binary-encounter-Bethe (BEB) theory on Hartree-Fock orbitals with an ωB97M-V threshold run on gaseous CF3CH2CH3, name: 1,1,1-trifluoropropane (remark: not checked against measurements) finished: total ionization cross section at an incident electron energy of 15 eV = 0.183 Å², total ionization cross section at an incident electron energy of 20 eV = 1.35 Å²